GGA-PBEsol run on Ga₄Al₂P₃SbAs₂ (Cm) (remark: doubtful: it includes the strain energy of another functional's geometry) finished: excess enthalpy over a mechanical mixture of Cm Ga₄Al₂P₃As₃ and Cm Ga₄Al₂P₃Sb₃ = 1.004 meV/atom